Calculated properties

Within DFT (PBEsol), orthorhombic Sr2HfZrO6 in Amm2 is found to have a density of 6.431 g/cm³, a mean distance to the nearest neighbour of 2.159 Å, a lattice constant a of 8.222 Å, a lattice constant b of 5.810 Å, a lattice constant c of 5.848 Å and a mean distance from the Zr site to its 4 nearest neighbours of 2.050 Å. cubic MgZnSc4O8 in F-43m was studied in r2SCAN meta-GGA, where its density equals 3.933 g/cm³, its mean distance to the nearest neighbour equals 2.051 Å, its lattice constant a equals 8.756 Å and its mean distance from the Sc site to its 6 nearest neighbours equals 2.117 Å.